First-principles data

formula  symmetry  measured  functional  enthalpy of formation [eV per atom]
LiTl7S8O24F8  Cm  -  hybrid DFT (HSE06)  -1.55
CuP  F-43m  -  DFT (r2SCAN)  0.26
Ir2NbAl  P4/mmm  -  DFT (r2SCAN)  -0.87
BaNi2Sn2  C2/m  -  DFT (r2SCAN)  -0.41
AgBaFSe  P4/nmm  -  r2SCAN+rVV10  -2.30
Al₂BaSe₂Te₂  Cccm  -  r2SCAN+rVV10  -1.26
CaPd4P3  P4/mmm  -  DFT (r2SCAN)  -0.74
BiO₆Sm₃  Ia3̄  -  r2SCAN+rVV10  -3.14
Cd₂Pb₂Sb₃  C2/m  -  r2SCAN+rVV10  -0.05
NbS2  P-6m2  NbS2 (phase not stated): formation enthalpy = -356 kJ/mol (298.15 K)  rev-vdW-DF2  -1.14
Fe₁₂Mn₁₇  I4̄3m  -  DFT (r2SCAN)  0.11
Ge₁₆In₁₅RhTe₄₈  P312  -  r2SCAN+rVV10  -0.27